## tetragonal KNaO [P4/nmm, #129]
r²SCAN+rVV10 results
calculated band gap: 3.08 eV

## black orthorhombic cesium lead iodide
HSE06 results
calculated band gap: 2.32 eV

## tetragonal Li2ZnO2 [P-4m2, #115]
DD-r²SCANH with spin-orbit coupling results
calculated band gap: 6.02 eV

## monoclinic LiMg6Zn2ScO10 [C2/m, #12]
HSE06 results
calculated band gap: 5.53 eV

## trigonal LiMgI3 [P-31m, #162]
DD-RSH-CAM with spin-orbit coupling results
calculated band gap: 5.12 eV

## cubic CsAlTiO4 [F-43m, #216]
DD-r²SCANH with spin-orbit coupling results
calculated band gap: 7.97 eV

## rhombohedral lithium hexafluoroaurate (LiAuF6) [R-3, #148]
HSE06 with spin-orbit coupling results
calculated band gap: 4.29 eV

## hexagonal Hf2Pt5Au [P-62m, #189]
r2SCAN results
calculated band gap: 0.00 eV

## Na2Cd(CO3)2 [R-3]
HSE06 results
calculated band gap: 5.03 eV

## cubic Ca3PtN [Pm-3m, #221]
r²SCAN+rVV10 results
calculated band gap: 0.00 eV

## orthorhombic Ba3AlP3 [Cmce, #64]
HSE06 results
calculated band gap: 1.32 eV

## rhombohedral Na5(N3)Cl4 [R-3m, #166]
DD-RSH-CAM results
calculated band gap: 7.99 eV